Relaxed structures from a DFT study of a regular Si-O bond near the interface of SiO2 on Si0.5Ge0.5(001) strained to Si

They can include metastable forms and reference structures, such as a clean host or a free molecule. Learned potentials proposed many of the starting structures, and made any amorphous part.

A reaction's end (Ge44H8O70Si89), relaxed in r2SCAN:
211
Lattice="10.8886 0 0 0 10.8886 0 0.5626 0.159 30.5215" pbc="T T T"
O 2.862 8.157 0.128
O 8.375 2.667 0.247
Si 4.407 4.139 0.637
Si 1.693 7.082 0.587
Si 3.933 9.319 0.622
Si 1.322 1.24 0.706
Si 9.143 9.104 0.743
Si 7.284 1.541 0.766
Si 9.447 3.778 0.836
Si 7.502 7.352 0.751
Si 2.801 5.39 1.864
Ge 5.62 8.228 1.936
Si 8.314 5.497 1.985
Ge 0.141 8.231 1.962
Si 2.812 10.878 2
Ge 5.725 2.796 2.057
Si 8.281 10.819 2.116
Ge 0.099 2.625 2.175
Ge 4.203 6.765 3.302
Ge 4.215 1.387 3.359
Si 1.53 4.08 3.389
Ge 9.71 6.792 3.423
Si 1.488 9.556 3.427
Si 7.024 4.167 3.468
Si 6.876 9.553 3.48
Ge 9.615 1.264 3.564
Si 2.873 8.178 4.738
Si 2.885 2.766 4.785
Ge 0.168 5.396 4.844
Ge 5.557 5.437 4.827
Si 8.303 8.193 4.79
Si 8.317 2.771 4.852
Ge 0.144 10.809 4.93
Ge 5.528 10.899 4.867
Ge 1.545 1.387 6.223
Ge 6.953 1.405 6.239
Si 4.193 4.086 6.23
Ge 1.562 6.82 6.207
Ge 6.971 6.829 6.221
Si 4.149 9.514 6.215
Si 9.66 4.072 6.254
Si 9.607 9.485 6.27
Si 2.868 5.426 7.628
Si 8.297 5.414 7.617
Ge 0.143 8.169 7.642
Ge 5.571 8.219 7.628
Si 2.834 10.858 7.626
Si 8.28 10.877 7.628
Ge 0.153 2.748 7.66
Ge 5.576 2.776 7.659
Ge 4.17 1.362 9.021
Si 1.546 4.089 9.04
Ge 4.195 6.813 9.049
Ge 9.642 6.769 9.037
Si 1.505 9.533 9.045
Si 6.938 9.569 9.037
Ge 9.623 1.353 9.054
Si 6.979 4.103 9.057
Si 2.867 2.752 10.444
Ge 11.044 5.386 10.449
Si 2.85 8.211 10.448
Si 8.291 8.2 10.374
Si 8.301 2.76 10.465
Ge 5.594 5.43 10.463
Ge 11.009 10.849 10.465
Ge 5.54 10.893 10.452
Ge 1.535 1.36 11.849
Ge 6.986 6.865 11.836
Si 9.591 9.489 11.817
Ge 6.906 1.41 11.868
Si 4.2 4.09 11.852
Si 9.679 4.06 11.868
Ge 1.532 6.795 11.852
Si 4.159 9.567 11.864
Si 8.371 5.483 13.189
Ge 10.953 8.133 13.222
Ge 5.569 8.252 13.234
Si 8.214 10.814 13.171
Ge 11.052 2.709 13.293
Ge 5.531 2.801 13.342
Si 2.907 5.434 13.261
Si 2.815 10.866 13.308
Ge 9.574 1.225 14.55
Si 1.592 4.085 14.648
Si 7.023 4.238 14.576
Si 1.416 9.453 14.611
Ge 4.236 6.873 14.677
Si 6.922 9.557 14.688
Ge 4.12 1.374 14.766
Ge 9.625 6.791 14.756
Si 8.331 2.802 15.82
Si 10.871 10.693 15.966
Ge 11.129 5.405 16.084
Ge 5.885 5.707 16.058
Si 2.751 8.177 16.053
Si 8.264 8.247 16.11
Ge 5.566 10.905 16.13
Si 3.021 2.963 16.192
O 1.043 0.875 16.613
Si 7.138 1.432 17.234
Si 10.033 3.627 17.186
Si 4.351 4.521 17.261
Si 3.991 9.613 17.387
Si 1.883 6.471 17.451
Si 9.678 9.389 17.542
O 8.43 0.52 17.701
Si 0.766 2.038 17.705
O 2.26 2.693 17.677
O 3.22 5.599 17.678
Ge 6.97 7.146 17.792
O 10.736 8.217 18.058
H 3.11 10.568 18.12
H 9.556 3.996 18.528
H 8.387 0.24 18.636
O 6.649 2.095 18.642
O 5 4.099 18.691
Si 5.361 8.535 18.9
O 1.397 6.557 19.029
O 11.206 1.284 19.066
O 8.951 9.629 19.059
Si 6.274 3.455 19.418
Si 10.905 7.293 19.385
O 7.549 4.457 19.507
O 9.665 6.258 19.55
Si 8.057 5.997 19.687
H 9.256 9.139 19.826
O 5.946 9.834 19.753
O 4.753 7.52 20.051
Si 10.919 1.257 20.645
O 11.061 8.182 20.731
O 5.821 3.093 20.907
O 9.323 1.163 20.998
O 0.712 10.78 21.221
O 4.655 0.765 21.324
O 0.635 2.608 21.252
O 7.774 6.372 21.259
Si 5.646 10.385 21.25
O 3.237 2.93 21.553
Si 4.572 7.649 21.659
Si 4.704 2.321 21.77
Si 10.967 9.403 21.791
O 7.052 10.865 21.873
O 1.592 4.952 21.964
O 3.05 7.244 22.03
O 9.373 9.65 22.029
Si 8.616 0.2 22.11
Si 1.775 3.332 22.126
O 4.941 9.177 22.078
O 5.537 6.656 22.482
Si 7.041 6.114 22.687
Si 2.364 6.045 22.871
O 7.022 4.546 23.121
O 0.801 9.063 23.177
O 5.22 2.52 23.295
O 8.819 0.844 23.568
O 1.531 2.811 23.632
O 3.519 5.209 23.635
O 7.726 6.964 23.885
O 1.389 6.664 23.998
Si 6.252 3.488 24.09
H 2.01 3.211 24.366
Si 0.69 8.053 24.434
O 10.046 7.751 24.762
O 7.285 2.537 24.887
Si 8.145 1.172 24.995
O 5.41 4.347 25.178
Si 3.98 5.09 25.171
Si 8.61 7.216 25.217
O 7.213 10.796 25.437
O 1.393 8.707 25.714
O 2.811 4.177 25.837
O 4.09 6.554 25.828
O 9.365 1.424 26.023
O 8.757 5.809 26.02
O 7.98 8.358 26.188
O 5.457 8.828 26.216
Si 6.904 9.547 26.433
H 2.873 10.633 26.403
O 0.795 2.683 26.67
Si 4.562 7.659 26.916
Si 2.165 9.458 26.92
Si 10.189 2.231 27.148
Si 2.073 3.555 27.134
O 9.384 3.605 27.485
Si 8.996 5.185 27.496
O 3.247 8.387 27.525
O 3.147 2.605 27.874
O 5.299 4.169 27.925
O 6.939 10.166 27.936
O 5.425 6.85 28.034
O 1.093 9.943 28.035
O 1.658 4.781 28.09
O 5.426 1.463 28.243
O 10.211 6.029 28.192
O 7.623 5.356 28.327
O 10.376 1.19 28.381
Si 4.605 2.825 28.532
Si 6.04 5.459 28.603
Si 6.18 0.234 29
Si 0.607 5.531 29.058
Si 11.043 10.761 29.07
O 9.928 9.752 29.688
O 1.416 6.729 29.781
H 7.763 7.284 29.841
O 5.1 10.224 29.81
O 7.261 0.912 29.983
O 4.47 3.119 30.119
O 10.931 4.461 30.117
H 2.451 2.321 30.245
O 5.775 5.386 30.207
O 0.997 0.321 30.368

A reaction's end (Ge44H8O70Si89), relaxed in r2SCAN:
211
Lattice="10.8886 0 0 0 10.8886 0 0.5626 0.159 30.5215" pbc="T T T"
O 2.858 8.146 0.132
O 8.368 2.656 0.25
Si 4.391 4.131 0.624
Si 1.687 7.071 0.584
Si 3.931 9.307 0.621
Si 1.306 1.227 0.697
Si 9.128 9.086 0.74
Si 7.275 1.527 0.76
Si 9.433 3.772 0.841
Si 7.489 7.334 0.755
Si 2.795 5.382 1.862
Ge 5.612 8.216 1.939
Ge 5.708 2.781 2.042
Si 8.298 5.482 1.995
Ge 0.129 8.215 1.956
Si 2.801 10.865 1.992
Si 8.272 10.805 2.111
Ge 0.1 2.624 2.167
Ge 4.197 6.751 3.301
Ge 4.206 1.372 3.353
Si 1.527 4.072 3.389
Ge 9.703 6.777 3.423
Si 1.48 9.539 3.42
Ge 9.614 1.252 3.549
Si 7.006 4.144 3.467
Si 6.871 9.54 3.479
Si 2.865 8.162 4.734
Si 8.312 2.75 4.846
Si 2.879 2.752 4.782
Ge 0.163 5.383 4.845
Ge 5.545 5.42 4.826
Si 8.297 8.179 4.788
Ge 0.137 10.795 4.92
Ge 5.522 10.884 4.864
Ge 1.539 1.369 6.216
Ge 6.954 1.381 6.24
Si 4.184 4.071 6.231
Si 9.654 4.053 6.249
Ge 1.56 6.805 6.208
Ge 6.964 6.811 6.215
Si 4.144 9.496 6.21
Si 9.602 9.473 6.264
Ge 5.576 2.761 7.65
Si 2.86 5.409 7.635
Si 8.29 5.395 7.61
Ge 5.566 8.2 7.624
Ge 11.028 8.159 7.634
Si 2.829 10.84 7.618
Si 8.28 10.852 7.636
Ge 0.15 2.729 7.657
Ge 4.17 1.344 9.005
Si 1.537 4.068 9.046
Ge 9.637 6.755 9.021
Si 1.5 9.518 9.04
Si 6.937 9.535 9.044
Ge 9.625 1.336 9.057
Si 6.975 4.084 9.052
Ge 4.196 6.795 9.052
Si 2.878 2.731 10.437
Ge 11.022 5.373 10.44
Si 2.845 8.197 10.441
Si 8.285 8.155 10.386
Ge 5.541 10.879 10.438
Si 8.297 2.743 10.462
Ge 5.595 5.407 10.466
Ge 11.014 10.832 10.471
Ge 1.552 1.348 11.849
Ge 1.528 6.767 11.832
Si 9.581 9.468 11.804
Si 4.161 9.557 11.847
Ge 6.902 1.392 11.862
Si 4.212 4.058 11.857
Si 9.653 4.059 11.871
Ge 6.997 6.801 11.869
Si 2.898 5.401 13.241
Ge 10.94 8.099 13.192
Ge 5.572 8.231 13.197
Si 8.206 10.793 13.16
Ge 11.065 2.732 13.253
Si 8.333 5.396 13.286
Si 2.858 10.873 13.312
Ge 5.556 2.785 13.364
Ge 9.588 1.254 14.472
Si 1.441 9.424 14.53
Ge 4.255 6.827 14.617
Si 1.585 4.075 14.654
Si 7.008 4.133 14.748
Si 6.906 9.528 14.662
Ge 4.168 1.384 14.809
Ge 9.636 6.761 14.756
Si 10.924 10.729 15.81
Si 2.771 8.138 15.945
Si 8.365 2.634 15.969
Ge 11.124 5.379 16.107
Ge 5.811 5.707 16.121
Si 8.251 8.212 16.067
Si 3.028 2.987 16.203
Ge 5.606 10.872 16.169
O 1.079 0.874 16.538
Si 10.076 3.587 17.24
Si 3.939 9.585 17.312
Si 9.451 9.738 17.309
Si 7.312 1.132 17.43
Si 4.243 4.577 17.36
Si 1.835 6.563 17.42
Si 0.808 1.986 17.686
O 2.303 2.633 17.69
Ge 6.932 7.178 17.781
O 3.078 5.611 17.913
O 8.395 10.868 17.933
H 3.025 10.539 17.999
O 5.014 3.924 18.64
H 9.669 3.955 18.608
O 10.101 8.959 18.599
O 6.831 1.983 18.74
O 1.16 7.186 18.767
Si 5.305 8.585 18.858
O 11.235 1.185 19.018
O 7.561 4.485 19.328
Si 6.355 3.4 19.376
O 9.633 6.403 19.426
Si 10.654 7.672 19.426
O 5.769 9.979 19.638
Si 8.044 6.035 19.657
H 7.973 9.306 19.86
O 4.772 7.565 20.033
O 7.895 8.495 20.377
Si 10.997 1.287 20.607
O 5.929 3.127 20.904
O 10.991 8.205 20.928
O 9.413 1.27 21.008
O 0.777 2.664 21.082
H 8.379 8.68 21.198
Si 5.655 10.461 21.185
O 7.872 6.086 21.29
O 0.758 10.83 21.258
O 4.665 0.832 21.351
O 3.34 3.06 21.521
Si 4.657 7.696 21.645
O 7.109 10.955 21.687
Si 4.777 2.393 21.766
O 1.656 5.04 21.87
Si 10.98 9.5 21.897
Si 1.845 3.419 22.024
O 3.128 7.333 22.044
Si 8.62 0.377 22.109
O 5.059 9.22 22.05
O 9.408 9.838 22.211
O 5.618 6.664 22.424
Si 7.089 6.053 22.697
Si 2.391 6.124 22.821
O 5.247 2.542 23.31
O 7.023 4.538 23.268
O 0.828 9.185 23.286
O 8.648 1.097 23.538
O 1.525 2.881 23.512
O 3.514 5.275 23.623
O 7.786 6.974 23.843
O 1.379 6.719 23.926
Si 6.202 3.501 24.2
H 1.942 3.286 24.279
Si 0.71 8.085 24.463
O 10.066 7.773 24.79
Si 8.071 1.224 25.038
O 7.161 2.559 25.097
O 5.309 4.364 25.234
Si 3.901 5.134 25.174
Si 8.627 7.218 25.205
O 7.213 10.776 25.407
O 2.706 4.224 25.797
O 1.422 8.643 25.782
O 4.013 6.585 25.861
O 9.339 1.418 26.021
O 8.759 5.806 26.007
O 7.97 8.347 26.174
O 5.45 8.818 26.207
Si 6.897 9.538 26.417
H 2.85 10.636 26.407
O 0.775 2.658 26.665
Si 4.552 7.669 26.937
Si 2.172 9.46 26.959
Si 10.168 2.221 27.149
Si 2.045 3.551 27.111
O 9.378 3.603 27.483
Si 8.997 5.186 27.486
O 3.277 8.429 27.589
O 3.162 2.617 27.805
O 5.325 4.156 27.928
O 6.932 10.168 27.916
O 5.428 6.84 28.029
O 1.645 4.746 28.109
O 1.093 9.952 28.063
O 10.216 6.028 28.175
O 5.407 1.451 28.251
O 7.631 5.367 28.325
O 10.349 1.179 28.383
Si 4.598 2.824 28.514
Si 6.047 5.453 28.602
Si 6.175 0.224 28.993
Si 0.598 5.525 29.057
Si 11.013 10.754 29.082
O 9.901 9.73 29.681
O 1.418 6.72 29.773
H 7.751 7.267 29.846
O 5.108 10.203 29.81
O 7.262 0.902 29.97
O 4.426 3.129 30.099
O 10.903 4.474 30.123
H 2.43 2.268 30.197
O 5.775 5.376 30.206
O 0.934 0.313 30.402

A reaction's end (Ge44H8O70Si89), relaxed in r2SCAN:
211
Lattice="10.8886 0 0 0 10.8886 0 0.5626 0.159 30.5215" pbc="T T T"
O 2.866 8.162 0.13
O 8.376 2.671 0.248
Si 4.408 4.146 0.63
Si 1.696 7.087 0.588
Si 3.938 9.323 0.62
Si 1.324 1.243 0.703
Si 9.146 9.107 0.743
Si 7.285 1.543 0.764
Si 9.447 3.782 0.839
Si 7.504 7.355 0.753
Si 2.803 5.394 1.863
Ge 5.621 8.231 1.938
Si 8.313 5.5 1.99
Ge 0.142 8.234 1.964
Si 2.814 10.881 1.999
Ge 5.724 2.8 2.051
Si 8.281 10.822 2.116
Ge 0.1 2.626 2.175
Ge 4.203 6.767 3.304
Ge 4.216 1.391 3.358
Si 1.531 4.082 3.389
Ge 9.711 6.795 3.425
Si 1.49 9.559 3.428
Si 7.022 4.168 3.469
Si 6.877 9.556 3.481
Ge 9.615 1.266 3.564
Si 2.872 8.18 4.741
Si 2.885 2.768 4.786
Ge 0.168 5.398 4.846
Ge 5.555 5.438 4.829
Si 8.303 8.195 4.792
Si 8.316 2.772 4.854
Ge 0.143 10.811 4.931
Ge 5.528 10.901 4.868
Ge 1.544 1.388 6.225
Ge 6.953 1.406 6.244
Si 4.191 4.088 6.233
Ge 1.561 6.821 6.211
Ge 6.969 6.83 6.222
Si 4.149 9.517 6.217
Si 9.659 4.074 6.256
Si 9.606 9.487 6.273
Si 2.865 5.427 7.634
Si 8.295 5.415 7.62
Ge 0.142 8.171 7.646
Ge 5.57 8.22 7.631
Si 2.832 10.859 7.629
Si 8.28 10.877 7.634
Ge 0.152 2.749 7.663
Ge 5.574 2.777 7.663
Ge 4.165 1.365 9.025
Si 1.543 4.089 9.046
Ge 9.638 6.771 9.04
Si 1.504 9.534 9.049
Si 6.936 9.569 9.043
Ge 9.624 1.353 9.058
Si 6.977 4.104 9.06
Ge 4.194 6.814 9.053
Si 8.289 8.201 10.383
Si 2.864 2.753 10.453
Si 8.299 2.759 10.466
Ge 5.592 5.43 10.468
Ge 11.038 5.387 10.453
Si 2.848 8.21 10.453
Ge 5.533 10.893 10.455
Ge 11.012 10.851 10.473
Ge 6.982 6.862 11.844
Si 9.591 9.491 11.821
Ge 1.535 1.36 11.866
Ge 6.901 1.409 11.867
Si 4.198 4.091 11.86
Si 9.674 4.058 11.871
Ge 1.529 6.793 11.855
Si 4.152 9.569 11.871
Si 8.363 5.473 13.196
Ge 10.953 8.134 13.225
Ge 5.563 8.253 13.238
Si 8.211 10.818 13.172
Ge 11.045 2.712 13.303
Ge 5.531 2.798 13.348
Si 2.901 5.434 13.268
Si 2.814 10.864 13.329
Ge 9.559 1.232 14.559
Si 7.016 4.231 14.592
Si 1.403 9.456 14.627
Si 1.589 4.082 14.659
Ge 9.625 6.784 14.749
Ge 4.219 6.883 14.679
Si 6.929 9.55 14.687
Ge 4.135 1.373 14.785
Si 8.323 2.799 15.85
Ge 5.86 5.706 16.05
Si 10.843 10.694 15.974
Ge 11.131 5.415 16.088
Si 2.741 8.183 16.07
Si 8.268 8.234 16.1
Ge 5.589 10.895 16.146
Si 3.017 2.958 16.206
O 1.028 0.876 16.607
Si 10.037 3.641 17.195
Si 7.142 1.427 17.279
Si 4.328 4.534 17.267
Si 3.99 9.623 17.399
Si 1.862 6.488 17.479
Si 9.661 9.378 17.559
Si 0.759 2.036 17.702
O 2.26 2.674 17.692
O 3.194 5.603 17.699
O 8.412 0.492 17.818
Ge 6.959 7.132 17.767
O 10.814 8.288 18.051
H 3.121 10.589 18.13
H 9.57 4 18.546
H 8.746 0.777 18.682
O 6.656 2.112 18.676
O 4.996 4.109 18.686
Si 5.365 8.516 18.884
O 11.159 1.27 19.049
O 1.356 6.572 19.039
O 8.997 9.387 19.108
H 8.104 9.737 19.212
Si 6.272 3.488 19.426
Si 10.878 7.361 19.396
O 7.55 4.482 19.498
O 9.644 6.307 19.506
Si 8.05 6.03 19.681
O 6.039 9.788 19.744
O 4.757 7.509 20.037
Si 10.922 1.225 20.641
O 11.101 8.145 20.789
O 5.808 3.143 20.915
O 9.316 1.114 20.963
O 0.637 2.578 21.242
Si 5.674 10.37 21.231
O 0.717 10.756 21.208
O 4.711 0.772 21.262
O 7.77 6.376 21.259
O 3.234 2.884 21.571
Si 4.563 7.644 21.644
Si 4.719 2.316 21.763
Si 10.967 9.385 21.806
O 1.597 4.926 21.945
O 7.071 10.824 21.881
O 3.046 7.23 22.006
O 4.918 9.183 22.038
Si 8.63 0.186 22.129
Si 1.77 3.309 22.124
O 9.4 9.655 22.138
O 5.534 6.668 22.48
Si 7.037 6.119 22.686
Si 2.355 6.034 22.847
O 7.012 4.551 23.126
O 0.837 9.074 23.191
O 5.244 2.493 23.287
O 8.799 0.923 23.547
O 1.507 2.806 23.633
O 3.514 5.207 23.619
O 7.717 6.966 23.889
O 1.379 6.65 23.973
Si 6.246 3.488 24.094
H 1.973 3.217 24.368
Si 0.698 8.045 24.424
O 10.048 7.748 24.74
O 7.274 2.558 24.922
Si 8.144 1.196 24.995
O 5.386 4.341 25.17
Si 3.966 5.1 25.158
Si 8.616 7.22 25.21
O 7.229 10.801 25.422
O 1.391 8.661 25.729
O 2.792 4.2 25.832
O 4.092 6.565 25.811
O 9.371 1.433 26.018
O 8.763 5.814 26.018
O 7.995 8.367 26.183
O 5.47 8.832 26.202
Si 6.915 9.554 26.422
H 2.853 10.622 26.37
O 0.798 2.689 26.672
Si 4.572 7.665 26.902
Si 2.164 9.447 26.912
Si 10.193 2.235 27.147
Si 2.075 3.563 27.133
O 9.388 3.609 27.487
Si 9.002 5.19 27.494
O 3.265 8.398 27.522
O 3.158 2.612 27.858
O 5.314 4.17 27.919
O 6.944 10.174 27.925
O 5.434 6.851 28.018
O 1.099 9.94 28.032
O 1.666 4.778 28.104
O 5.429 1.465 28.243
O 10.219 6.033 28.188
O 7.632 5.364 28.329
O 10.38 1.189 28.377
Si 4.612 2.83 28.524
Si 6.047 5.464 28.596
Si 6.186 0.236 28.995
Si 0.61 5.537 29.061
Si 11.048 10.76 29.065
O 9.933 9.753 29.687
O 1.419 6.736 29.782
H 7.764 7.287 29.844
O 5.11 10.223 29.809
O 7.267 0.913 29.979
O 4.469 3.127 30.111
O 10.929 4.473 30.124
H 2.454 2.324 30.244
O 5.774 5.395 30.2
O 1.003 0.323 30.363

A reaction's end (Ge44H8O70Si89), relaxed in HSE06:
211
Lattice="10.8886 0 0 0 10.8886 0 0.5626 0.159 30.5215" pbc="T T T"
O 2.867 8.139 0.149
O 8.368 2.657 0.271
Si 4.398 4.14 0.628
Si 1.697 7.065 0.597
Si 3.936 9.3 0.637
Si 1.315 1.209 0.705
Si 7.277 1.526 0.77
Si 7.504 7.331 0.776
Si 9.139 9.088 0.75
Si 9.435 3.768 0.857
Si 2.808 5.386 1.875
Ge 5.707 2.778 2.047
Si 8.303 5.478 2.014
Ge 0.135 8.211 1.966
Ge 5.622 8.211 1.951
Si 2.799 10.848 2.008
Si 8.275 10.803 2.117
Ge 0.112 2.616 2.171
Ge 4.204 6.752 3.314
Ge 4.205 1.368 3.357
Si 1.537 4.069 3.392
Ge 9.708 6.776 3.433
Si 1.483 9.529 3.436
Si 7.007 4.14 3.475
Si 6.878 9.539 3.486
Ge 9.619 1.25 3.554
Si 2.871 8.158 4.744
Si 8.315 2.748 4.848
Si 2.883 2.75 4.787
Ge 0.171 5.378 4.848
Ge 5.549 5.417 4.834
Si 8.301 8.179 4.793
Ge 0.138 10.791 4.927
Ge 5.524 10.883 4.867
Ge 1.543 1.367 6.219
Ge 6.958 1.378 6.242
Si 4.185 4.068 6.236
Si 9.657 4.051 6.249
Ge 1.565 6.799 6.214
Ge 6.969 6.809 6.219
Si 4.147 9.495 6.214
Si 9.602 9.471 6.269
Ge 5.58 2.759 7.649
Si 2.863 5.405 7.64
Si 8.295 5.391 7.61
Ge 0.142 8.155 7.633
Ge 5.568 8.199 7.625
Si 2.833 10.837 7.619
Si 8.282 10.849 7.638
Ge 0.151 2.727 7.657
Ge 4.173 1.343 9.004
Si 1.539 4.066 9.045
Si 6.979 4.082 9.05
Ge 9.64 6.753 9.019
Si 1.503 9.516 9.037
Si 6.94 9.534 9.043
Ge 9.625 1.335 9.057
Ge 4.197 6.795 9.053
Si 2.88 2.73 10.432
Ge 11.025 5.373 10.438
Si 2.844 8.198 10.439
Si 8.287 8.154 10.38
Ge 5.544 10.879 10.436
Si 8.297 2.743 10.46
Ge 5.599 5.406 10.461
Ge 11.017 10.83 10.466
Ge 1.556 1.345 11.842
Si 4.212 4.057 11.849
Ge 1.53 6.768 11.832
Si 9.582 9.467 11.796
Si 4.159 9.559 11.84
Ge 6.903 1.393 11.862
Si 9.652 4.06 11.864
Ge 6.999 6.801 11.863
Ge 11.066 2.732 13.239
Si 2.903 5.399 13.232
Ge 10.938 8.102 13.189
Ge 5.569 8.232 13.186
Si 8.208 10.787 13.152
Si 8.333 5.396 13.276
Si 2.859 10.872 13.306
Ge 5.551 2.785 13.358
Ge 9.594 1.252 14.459
Si 1.445 9.428 14.527
Si 1.586 4.073 14.637
Ge 4.254 6.828 14.608
Si 7.006 4.135 14.734
Ge 9.63 6.763 14.747
Si 6.902 9.527 14.65
Ge 4.164 1.382 14.805
Si 10.923 10.729 15.804
Si 8.364 2.635 15.942
Si 2.774 8.139 15.937
Ge 11.124 5.379 16.081
Ge 5.812 5.71 16.11
Si 8.235 8.208 16.056
Si 3.016 2.987 16.192
Ge 5.606 10.87 16.159
O 1.064 0.861 16.561
Si 10.068 3.592 17.211
Si 4.237 4.577 17.343
Si 3.943 9.582 17.306
Si 9.439 9.735 17.285
Si 7.315 1.139 17.408
Si 1.833 6.559 17.4
Si 0.796 1.995 17.683
O 2.287 2.64 17.673
Ge 6.926 7.173 17.781
O 3.075 5.612 17.891
O 8.396 10.874 17.903
H 3.029 10.539 17.985
O 5.017 3.928 18.616
H 9.641 3.978 18.566
O 10.086 8.946 18.568
O 6.838 2.002 18.708
O 1.146 7.182 18.738
Si 5.299 8.584 18.861
O 11.221 1.228 19.031
O 7.55 4.494 19.341
Si 6.35 3.404 19.361
O 9.629 6.405 19.428
Si 10.649 7.673 19.404
O 5.76 9.975 19.642
Si 8.043 6.04 19.666
H 7.957 9.27 19.818
O 4.764 7.569 20.036
O 7.89 8.48 20.362
Si 10.981 1.306 20.617
O 5.903 3.111 20.877
O 11.001 8.223 20.893
O 9.4 1.28 21.019
O 0.754 2.676 21.111
H 8.378 8.696 21.169
Si 5.647 10.457 21.186
O 7.878 6.087 21.299
O 0.746 10.845 21.25
O 4.652 0.823 21.351
O 3.322 3.048 21.521
Si 4.657 7.696 21.647
O 7.099 10.953 21.688
Si 4.76 2.385 21.752
O 1.655 5.039 21.89
Si 10.973 9.508 21.871
Si 1.837 3.42 22.04
O 3.134 7.326 22.047
Si 8.611 0.368 22.104
O 5.054 9.219 22.053
O 9.397 9.828 22.171
O 5.628 6.674 22.421
Si 7.092 6.055 22.701
Si 2.39 6.129 22.831
O 5.24 2.541 23.29
O 7.007 4.54 23.264
O 0.811 9.191 23.262
O 8.652 1.056 23.546
O 1.53 2.88 23.527
O 3.507 5.284 23.637
O 1.377 6.738 23.923
O 7.788 6.961 23.857
Si 6.191 3.492 24.185
H 1.939 3.291 24.293
Si 0.703 8.103 24.45
O 10.064 7.788 24.785
Si 8.07 1.218 25.037
O 7.157 2.547 25.067
O 5.295 4.337 25.229
Si 3.9 5.127 25.182
Si 8.632 7.225 25.21
O 7.211 10.78 25.43
O 2.698 4.231 25.808
O 1.418 8.677 25.757
O 4.034 6.572 25.867
O 9.334 1.436 26.016
O 8.783 5.822 26.02
O 7.971 8.354 26.174
O 5.454 8.812 26.223
Si 6.896 9.539 26.431
H 2.858 10.645 26.418
O 0.777 2.656 26.676
Si 4.552 7.663 26.942
Si 2.169 9.464 26.95
Si 10.167 2.223 27.148
Si 2.043 3.552 27.119
O 9.384 3.609 27.485
Si 9.006 5.191 27.494
O 3.265 8.42 27.569
O 3.167 2.628 27.811
O 5.342 4.151 27.937
O 6.92 10.169 27.929
O 5.418 6.835 28.041
O 1.635 4.738 28.121
O 1.088 9.947 28.054
O 10.22 6.026 28.197
O 5.399 1.452 28.278
O 7.633 5.377 28.319
O 10.344 1.168 28.37
Si 4.6 2.832 28.524
Si 6.053 5.454 28.607
Si 6.172 0.225 29.01
Si 0.6 5.519 29.075
Si 11.015 10.751 29.075
O 9.913 9.729 29.693
O 1.432 6.702 29.792
O 5.114 10.207 29.836
H 7.772 7.253 29.869
O 7.261 0.904 29.981
O 4.415 3.153 30.101
O 10.901 4.478 30.144
H 2.481 2.242 30.225
O 5.789 5.375 30.209
O 0.943 0.321 30.384
